We ran HSE06@PBE on Nb2LiNaO6 (R3) ((11-20) in-plane biaxial strain of -0.75%) and found that its calculated band gap is 5.04 eV.